Calculations on Gd2HfS5 [Pnma] with r²SCAN yield a density of 6.59 g/cm³, an energy above competing phases of -11 meV/atom and a cohesive energy of 5.81 eV/atom.
With r²SCAN, we obtain for LaCu3Si2 [P6/mmm] (remark: the magnetic order is undecided) a net moment of 0.0 μB per atom.